[one-shot HSE06 on r2SCAN+rVV10 orbitals and geometries] free-standing ZrO2 slab (parent phase: monoclinic P21/c, orientation: (101), cation layers: 5), without adsorbed species (remark: not checked against measurements; the k-mesh can miss a band edge): electron affinity from the bulk CBM, averaged over both surfaces = 1.88 eV
[one-shot HSE06 on r2SCAN+rVV10 orbitals and geometries] free-standing Hf0.5Zr0.5O2 slab (parent phase: monoclinic P21/c, orientation: (111), cation layers: 5), hafnium and zirconium occupying alternate planes, 1 HF added to each face of the 49 Å² cell (remark: not checked against measurements; sensitive to the arrangement of H; the k-mesh can miss a band edge): electron affinity from the bulk CBM, averaged over both surfaces = 2.97 eV
[r2SCAN+rVV10] free-standing HfO2 slab (parent phase: monoclinic P21/c, orientation: (011), cation layers: 8), 1 O removed per 37 Å² of each surface, with 2 Cl added in place of each (remark: not checked against measurements; the k-mesh can miss a band edge): electron affinity from the bulk CBM, averaged over both surfaces = 4.22 eV